First-principles data

Compound, Space group, Method, Energy of formation [eV/atom]
PrLa3O4Cl4, I4mm, MACE-MPA-0 (machine-learned potential), -3.30